Simulation summary

When the band of the Si-H stretch of SiH bonded to three Ge (one mode per cell) at the reacting site before the step H* + H* → H2(g) (at neighbouring atoms of two dimers in one row (Si-H and Si-H)) on otherwise clean Si0.25Ge0.75(001)-2×1 (2.5 nm² cell) is calculated with rev-vdW-DF2, the mean length of the bonds involved in the stretch is 1.510 Å.

We ran ωB97X-D3(BJ) on an intermediate of the gas-phase oxidative addition Ir(C2H4)Cp + CH4 → IrH(C2H4)(CH3)Cp (singlet, with both the old and the new bonds) and found that its length of the C–H bond that is cleaved in the reaction is 1.16 Å, its C-H Mayer bond order (bond broken by the reaction) is 0.79, its distance between the Ir and C atoms that become bonded in the reaction is 2.48 Å, its Ir-C Mayer bond order (bond formed by the reaction) is 0.25, its distance between the Ir and H atoms that become bonded in the reaction is 1.83 Å and its Ir-H Mayer bond order (bond formed by the reaction) is 0.23.

We ran optB88-vdW//rev-vdW-DF2 on the reaction MoCp2Cl2* → Mo(cyclo[CCHCHCHCH])CpCl2* + H* on Mo(110) precovered with 3.4 C2H5 per nm² (1.75 nm² cell) (remark: the same calculation in rev-vdW-DF2 missed its lab check on clean surfaces' barriers; any barrier to entering the layer is left out; further bonds break past the saddle) and found that its ETS − E(gas-phase reactant) is -2.38 eV.

We ran HSE06-D3(BJ)//r2SCAN+rVV10 on the reaction Al* + 3 F* + 2 HCOOH(g) → Al vacancy + AlF(HCOO)2(g) + 2 HF(g) at a top Al atom (originally bonded to 5 F) on (11-20) face of alpha-AlF3 (1.39 nm² cell) (remark: r2SCAN+rVV10 missed its lab check on which materials etch) and found that its overall reaction energy per removed atom is 3.69 eV.

We ran r2SCAN+rVV10 on Hf0.5Zr0.5O2 in the antipolar Pbca structure, dual-substituted on the cation sublattice with 3.12% Mg and 6.25% Ta (stress-free, one quasi-random Zr15Hf14Ta2MgO64 cell) and found that its average Bader charge per Ta atom is 3.04 e, its average Bader charge per Hf atom is 2.73 e, its average Bader charge per Zr atom is 2.69 e, its average Bader charge per Mg atom is 1.78 e and its average Bader charge per O atom is -1.35 e.

We ran PBEsol on HSE06 geometries on Ta on Hf's site next to Zr on Hf's site in monoclinic HfO2 (P21/c) (charge 0, spin 1/2, about C1 symmetry, nucleus: Hf with 7 O at 2.05 to 2.25 Å, 4.04 Å from the atom with the most spin) (remark: hardly checked against measurements for such a metal; the isotropic part lacks core polarization) and found that its isotropic hyperfine coupling constant of ¹⁷⁷Hf is 7.22 MHz and its ¹⁷⁷Hf anisotropic hyperfine parameter b (A∥ = a + 2b) is 0.63 MHz.

We ran HSE06 hybrid DFT on F on N's site with added H near the interface of Al2O3 on GaN(0001) (4.7 Å into the GaN from interface 1, the Ga face, (0001), of GaN against Al2O3) (remark: one site in one model; its depth differs with its charge) and found that its spin-only total magnetic moment of the supercell, charge state +2 is 1 μ_B and its largest atomic Hirshfeld spin population, on Ga, charge state +2 is 0.30 μ_B.

When the point defect B_Al in ordered Sc0.125Al0.875N (Cm) (an ordered alloy, on the 4b site with 4 N neighbours at a mean 1.89 Å) is calculated with HSE06 hybrid DFT (remark: a charge may not be stable; the host's gap may be too narrow), the (0/−) thermodynamic transition level below the conduction band edge is 0.01 eV.

We ran DFT (PBEsol) on a single Si adatom on Nb(110) (remark: not checked against measurements) and found that its ΔE_ads from the free atom (negative = exothermic) is -5.390 eV.

We ran r2SCAN ΔSCF on HSE06 geometries on an O atom (bonded to 4 Hf at 2.05 to 2.63 Å; 1.7 Å into the amorphous HfO2 from the interface) in a stack of amorphous HfO2 on amorphous InGaZn4O7 (remark: atoms' shifts narrowly missed their lab check; one small model of the interface) and found that its O 1s binding energy shift relative to the average inside the amorphous HfO2 is 0.40 eV.

We ran r2SCAN with a full core hole on an O atom (neighbours Ga at 1.88 Å (which has 4 O), In at 2.10 Å (6 O), In at 2.25 Å (5 O), Zn at 2.44 Å (5 O); 3.33 Å from the defect) at an O vacancy (charge +2; the missing O was bonded to 3 In and 1 Ga; nearest metals Ga at 2.0 Å, In at 2.3 Å, In at 2.4 Å, In at 2.9 Å and In at 3.5 Å) in a-InGaZnO (In:Ga:Zn = 10:1:1) (remark: such values missed their lab check; a learned potential made the glass; includes a lasting rearrangement of the glass) and found that its shift in the O K-edge absorption threshold with respect to the same atom without the defect is -0.76 eV and its O K-edge XAS centroid shift vs. the same atom in the defect-free structure is -0.47 eV.

We ran HISS on the V_Ga–Si_Ga center in InGaZnO4 (indium gallium zinc oxide) (P2/m) (with its cations ordered, net spin 1 μB at charge -1 and 0 μB at charge -2, in a metastable form at charge -1) (remark: one charge is never the lowest (negative U); from an extrapolated curve; such barriers missed their lab check, and real ones can be far lower) and found that its classical h⁺ capture barrier (CCD curve crossing, q_initial = -2) is 0.21 eV.

We ran HISS on a Ge dangling bond (backed by three O) with Al in place of the Ge near the interface of GeO2 on Ge(001) (3.6 Å into the amorphous GeO2 from interface 2) (remark: one site in one model; shallow levels aren't counted; includes a wider rearrangement of the stack) and found that its stable charge q for EV ≤ EF ≤ EC of Ge is 0.00 e.

We ran LC-ωPBE-D3(BJ)/SMD//B3LYP-D4 on Zr-O bond breaking by H2O in the water-solvated Zr(OH)F2-OZr(OH)3 cluster model of ZrO2 (3 further explicit waters, in pure water, hydrolysis) (remark: this method missed its lab check; the change with temperature is unreliable; the metal has fewer neighbors than in many solids, so may react far more easily than its film; the metal may hold too few waters; ωB97M-V's barriers on metals are below measured ones; forms with a further bridge, which can be much lower, were left out) and found that its log10 of the Eyring rate constant per bond (s⁻¹) in pure water at 80 °C is 5.0 and its log10 of the Eyring rate constant per bond (s⁻¹) in pure water at 160 °C is 6.3.

We ran r2SCAN with HSE06 band edges on the point defect C_As in ordered In0.25Al0.75As (P-43m) (an ordered alloy, with the pure elements as reservoirs) (remark: not checked against measurements) and found that its formation energy (EF = Eg/2) is 2.13 eV and its most stable charge state with the Fermi level at midgap is -1 e.

We ran r2SCAN+rVV10 on In/Ge(100)-p(2×2) (single adatom, clean surface with buckled dimers) and found that its shortest adatom–Ge bond length at the saddle point of the hop with the lowest activation energy is 2.93 Å, its transition-state height above the clean surface's topmost atom, for the lowest-barrier hop is 1.45 Å, its net Bader charge at the saddle point of the lowest-energy hopping path is 0.47 e and its Hirshfeld spin moment (absolute value) of the diffusing adatom at the top of the lowest hopping barrier is 0.14 μ_B.

When the SiH2Cl2 adsorption complex on clean Cu(110) (coverage 0.93 per nm², intact) is calculated with vdW-DF2 (remark: the same calculation in r2SCAN+rVV10 missed its lab check; at best metastable, as a reacted form is lower in r2SCAN+rVV10), the adsorption energy E_ads (negative = exothermic) is 0.47 eV.

We ran ωB97M-V/SMD//B3LYP-D4 on the second transition state in the aqueous cleavage of the Si-O bond of Si(OH)2F-OSi(OH)3 (a cluster model of SiO2) by F⁻ (6 further explicit waters, etchant at 1 mol/L, associative path; at this point: Si-O breaks) and found that its Si(central)–O(leaving) Wiberg index is 0.13, its IAO partial charge of the central Si is 2.02 e and its IAO-derived partial atomic charge on the O being displaced is -1.06 e.

We ran transition-state theory on HSE06-D3(BJ)//r2SCAN+rVV10 on the etch step (*Ge)2(*GeH)Si(OH) + HF(g) + H2O(g) → (*Ge)(*GeH)SiF(OH) + *GeH + H2O(g) (HF breaking the Si-Ge back bond, with H2O as the proton's relay) on Si0.5Ge0.5(100), with OH on each dimer's Si and H on its Ge, on alternate sides of the row (at the Si that starts bonded to O at 1.66, Ge at 2.39, Ge at 2.39 and Ge at 2.46 Å, whose 2.39 Å bond breaks, 1.22 nm² cell) (remark: r2SCAN+rVV10 missed its lab check on barriers; a lower path may exist; one random arrangement of the alloy) and found that its log10 of the elementary-step rate constant in s⁻¹ from the adsorbed state at T = 25 °C is -16.6, its log10 of the elementary-step rate constant in s⁻¹ from the adsorbed state at T = 250 °C is -4.2 and its log10 of the elementary-step rate constant in s⁻¹ from the adsorbed state at T = 600 °C is 2.4.

When the Ti_Si–Mg_Si center in 4H-SiC (P6_3mc) (4H polytype, charge 0, spin 1, on the quasi-cubic site of Si and the quasi-cubic site of Si, about C1 symmetry, nucleus: Mg with 4 C at 2.04 to 2.14 Å, part of the defect, 2.14 Å from the atom with the most spin) is calculated with DD-PBE0 on HSE06 geometries (remark: the ground state is unsure), the ²⁵Mg quadrupolar coupling constant CQ is -13.1 MHz and the integrated spin magnetization in the atom's Voronoi volume is 0.097 electrons.

When the gas-phase dissociation SiMe3(hfac) → SiMe3 + hfac (hfac: hexafluoroacetylacetonato) is calculated with PBE0-D3(BJ)//ωB97X-D3(BJ) (remark: not checked against measurements), the bond dissociation energy at 0 K is 4.41 eV.

When interstitial-type N defect near the boundary of non-crystalline SiO2 on non-crystalline InGaZnO4 (1.8 Å into the amorphous InGaZnO4 from interface 2, bonded to 1 Ga + 2 O at charge +3, bonded to 1 In + 1 O + 1 Si + 1 Zn at charge -1, Fermi level at the VBM of amorphous InGaZnO4, against N2 molecules) is calculated with HSE06 hybrid DFT (remark: one site in one model; includes a wider rearrangement of the stack; its depth differs with its charge; not checked against measurements), the formation energy of the defect with charge q = -1 is 6.42 eV.

We ran r2SCAN on HSE06 geometries on the N_O–Al_La center in A-La2O3 (charge +2, spin 1/2, on the O site with 4 La at a mean 2.39 Å, about C1 symmetry, nucleus: La with 6 O at 2.31 to 2.70 Å and 1 N at 2.65 Å, 2.65 Å from the atom with the most spin) (remark: the isotropic part lacks core polarization) and found that its ¹³⁹La isotropic hyperfine coupling constant is -5.05 MHz and its lanthanum-139 axial hyperfine parameter b (with A∥ = a + 2b) is 3.81 MHz.

We ran r2SCAN+rVV10 on the ligand transfer F* + BBr3 → Br* + BFBr2, which hands Br to a top Hf atom (originally bonded to 6 F) on amorphous HfF4 (1.39 nm² cell) (remark: one site of one small amorphous model) and found that its zero-point energy correction to the activation barrier, measured from the initial state of the path is -0.01 eV, its ZPE correction to ETS (referenced to separated reactants) is 0.00 eV, its change in zero-point energy on adsorption, before reaction is 0.04 eV and its ZPVE correction to ΔE_rxn (separated products relative to separated reactants) is 0.02 eV.

When the band of the skeletal bend at C bonded to three C and N (mixed with the skeletal bend at Mo bonded to four N; rock of CH3 bonded to C; one mode per cell) at the reacting site after the step N-H* + Mo(NtBu)2(NMe2)2 → N-Mo(NtBu)2(NMe2)* + HNMe2 on (0001) surface of β-Si3N4 bearing 6.0 NH2 and 6.0 NH per square nanometer (1.5 nm² cell) is calculated with DFT (PBEsol) (remark: not checked against measurements; the product may have lower forms), the IR intensity per cell with the field normal to the surface is 0.4 km/mol.

We ran harmonic transition-state theory on optB88-vdW//rev-vdW-DF2 on the surface reaction SiH2I2(ads) → SiHI2(ads) + H(ads) on Co/Si-terminated CoSi(100) initially covered with CO at 3.4 per nm² (1.17 nm² cell) (remark: the same calculation in rev-vdW-DF2 missed its lab check on clean surfaces' barriers; an adsorbed state may be short-lived) and found that its log10 of the forward rate constant in s⁻¹ at 200 °C is 10.7, its log10 of the forward rate constant in s⁻¹ at 300 °C is 11.1 and its log10 of the forward rate constant in s⁻¹ at 400 °C is 11.5.

We ran r2SCAN+rVV10 on Ag-substituted polar orthorhombic Hf0.5Zr0.5O2 with Ag on 6.25% of cation sites and 4.69% of the O sites vacant to compensate it (stress-free, one quasi-random Hf15Zr15Ag2O61 cell, single domain, axis 1 the long one and 3 along the polarization as counted from fluorite) (remark: not checked against measurements) and found that its C11 is 303 GPa, its C22 is 366 GPa, its C33 is 382 GPa, its C23 is 131 GPa, its C13 is 113 GPa and its C12 is 137 GPa.

We ran LAK on r2SCAN geometries on an O atom (bonded to 4 Ga; 3.58 Å from the defect) at interstitial H (charge -1; as a hydroxyl; nearest metals Ga at 2.4 Å, Ga at 2.5 Å, Ga at 2.8 Å, Ga at 3.0 Å and Ga at 3.2 Å) in gallium zinc oxide (amorphous, 5 Ga per 1 Zn) (remark: such values missed their lab check; a learned potential made the glass; metals trap two of the electrons; includes a lasting rearrangement of the glass) and found that its ¹⁷O quadrupole coupling C_Q (eQV_zz/h) is -1.53 MHz.

We ran HSE06 on r2SCAN+rVV10 geometries on GaN (wurtzite), Zn content 8.33% and Zr content 8.33% of cation sites ((0001) film at -2% biaxial strain, one quasi-random Ga40Zn4Zr4N48 cell, lowest unconstrained path found for polarization reversal in 48 formula units) and found that its calculated band gap Eg (at the transition state) is 2.92 eV.

We ran rev-vdW-DF2 on substitutional Zr at the Ru site 2.1 Å below the Al/Ru-terminated RuAl(110) surface and found that its height of Zr relative to the top atomic plane of the clean surface is -1.81 Å, its off-centre displacement of the zirconium atom is 0.30 Å, its d_min(Zr–Ru) is 2.59 Å, its d_min(Zr–Al) is 2.76 Å, its Bader charge on Zr is 1.18 e and its maximum displacement of the host atoms is 0.52 Å.

We ran r2SCAN+rVV10 on a lone In ad-atom on Ir(100) (remark: this method missed its lab check on barriers) and found that its minimum activation energy for surface diffusion by hopping is 0.579 eV.

We ran RPBE on a 4-atom Mg cluster on bare ZrN(100) (lowest form found, unreacted with the surface) (remark: the same calculation in r2SCAN+rVV10 missed its lab check) and found that its per-atom dissociation energy of the supported cluster into isolated adatoms is 0.42 eV, its adatom detachment energy (one atom, final state an isolated adatom) is 0.81 eV, its E_form per atom (vs. bulk metal) is 0.31 eV, its average binding energy per atom of the supported cluster, free-atom reference (positive = bound) is 1.02 eV and its energy cost of dividing into two surface-bound clusters with 2 and 2 atoms is 0.84 eV.